Simulation summary

Nb2NiAs (P21/m) by DFT-PBEsol → E_f -0.5 eV atom⁻¹
Si3GeC2 (Cmc21), +1% [100] uniaxial strain by hybrid DFT (HSE06) → distance from C to its farthest first-shell neighbor 1.944 Å, avg. transverse strain εT -0.163 %
lanthanum zirconium phosphide (LaZrP2) (R-3m) by PET-OMat-S (machine-learned potential) → volume 22 Å³/atom
Co-Pt-Au-Cu compound Co2Pt4AuCu (P4mm) by DFT-PBEsol → bulk modulus B0 237 GPa
C2H6N10O2 (P-1), -1% (001) biaxial strain by HSE06+BSE → EB of the lowest-lying direct exciton 1.685 eV, lowest optically allowed excitonic transition energy 3.434 eV, n_BSE(589 nm) 1.905
barium gold bismuth antimonide (BaAu2BiSb) (P21/m) by PET-OMat-S (machine-learned potential) → E_f -0.6 eV atom⁻¹
scandium gold oxide (Sc3AuO6) (P-1) by DFT-PBEsol → CBM effective mass 1.69 m0
ReFe2Si3 (Cmmm) by PBEsol+SOC → density of states within about 0.2 eV of the Fermi energy 0.673 states/eV per atom, largest atomic spin magnetic moment 1.523 μB, maximum on-site orbital magnetic moment (absolute value) 0.038 μB